DFT results

Si dangling bond (backed by two O and one Si) with added OH near the interface of SiO2 on Si(001) (model 2), within non-crystalline SiO2, 0.9 Å from interface no. 1 by r2SCAN meta-GGA (remark: one site in one model; shallow levels aren't counted; a lower structure may be missing) → charge state stable for all Fermi levels in the Si band gap 0.00 e
interstitial O near the interface of HfO2/SiO2 on Si(110), 7.1 Å into the Si from interface 1, the upper (110) face of Si against SiO2, bonded to 2 Si at charge 0 by HSE06 hybrid DFT (remark: one site in one model; shallow levels aren't counted) → charge state stable for all Fermi levels in the Si band gap 0.00 e
interstitial Fe near the interface of Si4O5N2 on Si(001), 0.2 Å into the Si from interface 2, bonded to 1 N + 4 Si at charge +2, bonded to 1 N + 5 Si at charge -1 by HISS (remark: one site in one model; shallow levels aren't counted) → charge state stable for all Fermi levels in the Si band gap 1 e